O vacancy with added 2 F near the interface of Al-doped HfO2/SiO2 on Si(001), 0.5 Å into the amorphous SiO2 from interface 2, the first interface of SiO2 with HfO2 by HSE06 hybrid DFT (remark: one site in one model; not checked against measurements) → binding energy (positive if bound) relative to 2 separate atoms of interstitial F 1.5 Å into the amorphous SiO2 (Fermi level at the VBM of Si) 2.96 eV, binding energy (positive if bound) relative to 2 separate atoms of interstitial F 1.5 Å into the amorphous SiO2 (Fermi level at mid-gap of Si) 1.83 eV, binding energy (positive if bound) relative to 2 separate atoms of interstitial F 1.5 Å into the amorphous SiO2 (Fermi level at the CBM of Si) 0.71 eV